| Compound | Symmetry | Theory | Result |
|---|---|---|---|
| RbAg2MnCl8 | P-1 | r2SCAN+U+rVV10 | electron mass (at 18° from [11−1]) 2.3 m_e; electron mass (at 5° from [1−1−1]) 8.9 m_e |
| Cs2RbAcCl6 | C2/m | r2SCAN+rVV10 | electron mass (at 15° from the normal to the bc plane) 0.45 m_e; electron mass (across that direction) 0.49 m_e |
| Rb3CeAc2Se6 | C2/m | r2SCAN+rVV10 | electron mass (along a) 18 m_e; electron mass (along b) 18 m_e |
| MnSb4SeS6 | C2/m | r2SCAN+rVV10 | electron mass (along b) 0.14 m_e; electron mass (at 3° from a) 0.20 m_e; electron mass (at 3° from the normal to the ab plane) 0.78 m_e |
| RbNpSbO6 | Imma | r²SCAN | electron mass (along a) 0.96 m_e; electron mass (along b) 0.98 m_e; electron mass (along c) 1.1 m_e |
| Mn2HfS4 | P4_122 | r²SCAN | electron mass (in the ab plane) 0.42 m_e; electron mass (along c) 0.38 m_e |
| Fe3Cm(BO3)4 | R32 | r2SCAN+U | electron mass (in the ab plane) 39 m_e; electron mass (along c) 42 m_e |
| C13H10O5 | P-1 | r2SCAN+rVV10 | electron mass (at 12° from the normal to the ac plane) 9.8 m_e; electron mass (at 12° from a) 24 m_e |
| Ra2PbThO6 | R-3 | r²SCAN | electron mass (in the ab plane) 0.55 m_e; electron mass (along c) 0.54 m_e |
| KIn2TiCl6 | P-1 | r2SCAN+U+rVV10 | electron mass (at 5° from b) 2.9 m_e; electron mass (at 23° from the normal to the ab plane) 5.3 m_e; electron mass (at 8° from the normal to the bc plane) 9.7 m_e |
| VOF2 | C2 | r2SCAN+U | electron mass (along b) 0.83 m_e; electron mass (along c) 2.6 m_e |
| Fe7Sb10O18Cl8 | P-1 | r2SCAN+U+rVV10 | electron mass (at 7° from c) 0.79 m_e; electron mass (at 18° from the normal to the bc plane) 3.8 m_e; electron mass (at 3° from the normal to the ac plane) 14 m_e |
| AgBiW2O8 | I-4 | r²SCAN | electron mass (in the ab plane) 0.89 m_e; electron mass (along c) 26 m_e |
| AlSeCl7 | P1 | r2SCAN+rVV10 | electron mass (at 16° from the normal to the ab plane) 9.6 m_e; electron mass (at 16° from a) 19 m_e; electron mass (at 3° from the normal to the ac plane) 37 m_e |
| CaMg2As2 | P-3m1 | r²SCAN | electron mass (in the ab plane) 0.29 m_e; electron mass (along c) 2.4 m_e |
| K2FeO3 | C2/c | r2SCAN+U | electron mass (along c) 1.3 m_e |
| LiCl·2H2O | P2_1/c | r2SCAN+rVV10 | electron mass (along b) 0.49 m_e; electron mass (at 5° from [101]) 0.50 m_e; electron mass (at 4° from [10−1]) 0.55 m_e |
| RbReH2Cl8 | P-1 | r2SCAN+rVV10 | electron mass (at 14° from b) 2.1 m_e; electron mass (at 17° from the normal to the bc plane) 2.2 m_e |
| GeS2 | Ibam | r2SCAN+rVV10 | electron mass (along b) 0.54 m_e; electron mass (along a) 0.70 m_e; electron mass (along c) 0.73 m_e |
| tetragonal Ba2YTaO6 | - | r²SCAN | electron mass (in the ab plane) 0.90 m_e; electron mass (along c) 0.50 m_e |
| Cs2K2CdAs2 | R-3m | r2SCAN+rVV10 | electron mass (in the ab plane) 0.29 m_e; electron mass (along c) 0.33 m_e |
| 6H-RbNiF3 | - | r2SCAN+U | electron mass (in the ab plane) 4.7 m_e; electron mass (along c) 15 m_e |
| CeCl2F2 | Cmmm | r2SCAN+rVV10 | electron mass (along a) 8.1 m_e; electron mass (along c) 11 m_e |
| Rb2BeSe2 | Ibam | r2SCAN+rVV10 | electron mass (along a) 0.26 m_e; electron mass (along b) 0.27 m_e; electron mass (along c) 0.32 m_e |
| CsRbTiTe3 | C2/m | r2SCAN+rVV10 | electron mass (along b) 1.1 m_e; electron mass (at 15° from the normal to the ab plane) 47 m_e |
| MgPa2S5 | Pbam | r²SCAN | electron mass (along c) 1.1 m_e; electron mass (along b) 1.4 m_e; electron mass (along a) 2.4 m_e |
| Li5MnH8 | Cmmm | r²SCAN | electron mass (along b) 2.1 m_e; electron mass (along a) 2.9 m_e |
| CsNbV2O8 | P2_1/m | r²SCAN | electron mass (along b) 2.2 m_e; electron mass (at 17° from c) 6.0 m_e; electron mass (at 17° from the normal to the bc plane) 8.4 m_e |
| ordered Rb1.5K0.5ZnPb | Pm | r²SCAN | electron mass (along b) 0.35 m_e; electron mass (at 4° from [10−1]) 0.36 m_e; electron mass (at 2° from [101]) 0.93 m_e |
| Li5PSe4F2 | Amm2 | r²SCAN | electron mass (along a) 0.32 m_e; electron mass (along b) 0.64 m_e; electron mass (along c) 2.5 m_e |
| C18H10O3S3 | P-1 | r2SCAN+rVV10 | electron mass (at 11° from the normal to the bc plane) 2.6 m_e; electron mass (at 5° from b) 5.2 m_e; electron mass (at 4° from the normal to the ab plane) 38 m_e |
| Sr2MnHfS5 | Cmc21 | r²SCAN | electron mass (along a) 0.24 m_e; electron mass (along c) 1.1 m_e; electron mass (along b) 4.5 m_e |